Simulation summary

According to r2SCAN meta-GGA, a Ga atom (with a share of the trapped electrons; neighbours O at 1.87, 1.91 and 1.96 Å; nearest metal Zn at 2.61 Å; 1.46 Å from the defect) at an O vacancy (charge 0; the missing O was bonded to 1 In, 1 Ga and 1 Zn; nearest metals Ga at 1.5 Å, Zn at 1.7 Å, In at 2.1 Å, Ga at 2.8 Å and Ga at 3.3 Å) in InGaZnO₄ in a low-density amorphous state at 5.53 g/cm³ (remark: such values missed their lab check; a learned potential made the glass) has a ⁷¹Ga quadrupolar coupling constant C_Q of -17.4 MHz and a ηQ of 0.53.
At the ωB97M-V//r2SCAN+rVV10 level, NO adsorbed on bare α-quartz SiO2(0001), closed by siloxane bridges (coverage 0.70 per nm², intact) (remark: not checked against measurements) shows an Ead (negative values indicate attraction to the surface) of -0.14 eV.
According to HSE06 hybrid DFT, a Mg_Hf center in monoclinic hafnium(IV) oxide (spin-polarized, total moment 0 μB at charge state 0 and 1 μB at charge state -1) (remark: one charge is never the lowest (negative U); the carrier changes its orbital on the way; one vibration describes it poorly; the host also self-traps holes; such barriers missed their lab check, and real ones can be far lower) has a ΔEb for hole capture, q = -1 (classical, from potential energy curves along the configuration coordinate) of 0.57 eV.
According to HSE06 hybrid DFT, LaRhIn in P-62m (r2SCAN structure) has a vF (Fermi-surface average) of 4.52 ×10⁵ m/s.